Simulation summary

[Meep, on r2SCAN] Fe6CoGe in R-3m: dense-line contrast of the mask = 95.7 %, mask ΔBF between two pitches = 7.4 nm
[Meep, on r2SCAN] LiN4Ti3 in Cmmm, #65: dense-line contrast of the mask = 98.9 %, mask ΔBF between two pitches = 6.7 nm
[Meep, on r2SCAN] La3Mg4Si4 in Immm, #71: dense-line contrast of the mask = 92.6 %, mask ΔBF between two pitches = 12.7 nm
[Meep, on r2SCAN] DyFe2Ge2 in I4/mmm, #139: dense-line contrast of the mask = 94.2 %, mask ΔBF between two pitches = 6.7 nm
[Meep, on r2SCAN] Ta5Nb5Mo2 in P4/mmm: dense-line contrast of the mask = 90.9 %, mask ΔBF between two pitches = 13.0 nm
[Meep, on r2SCAN] Ag3MgSn in Cmcm, #63: dense-line contrast of the mask = 94.8 %, mask ΔBF between two pitches = 15.6 nm
[Meep, on r2SCAN] Al2LiO5S2Y2 in Immm, #71: dense-line contrast of the mask = 99.9 %, mask ΔBF between two pitches = 11.8 nm
[Meep, on r2SCAN] Nd5Pb2Sn2 in Cmce, #64: dense-line contrast of the mask = 92.4 %, mask ΔBF between two pitches = 14.6 nm
[Meep, on r2SCAN] NSc3Zn in Pm-3m, #221: dense-line contrast of the mask = 93.4 %, mask ΔBF between two pitches = 11.6 nm
[Meep, on r2SCAN] HgInTl2 in Cmmm, #65: dense-line contrast of the mask = 95.3 %, mask ΔBF between two pitches = 20.6 nm
[Meep, on r2SCAN] GaIrO6Sr2 in C2/m, #12: dense-line contrast of the mask = 100 %, mask ΔBF between two pitches = 13.8 nm
[Meep, on r2SCAN] BMoW in Fmmm, #69: dense-line contrast of the mask = 94.0 %, mask ΔBF between two pitches = 6.2 nm
[Meep, on r2SCAN] D022 titanium trialuminide: dense-line contrast of the mask = 91.0 %, mask ΔBF between two pitches = 14.8 nm
[Meep, on r2SCAN] Co5Fe4 in I4/mmm, #139: dense-line contrast of the mask = 95.1 %, mask ΔBF between two pitches = 12.6 nm
[Meep, on r2SCAN] PdAu7 in Fm-3m: dense-line contrast of the mask = 98.5 %, mask ΔBF between two pitches = 6.5 nm
[Meep, on r2SCAN] Mg2ScZn in I4/mmm, #139: dense-line contrast of the mask = 93.6 %, mask ΔBF between two pitches = 18.8 nm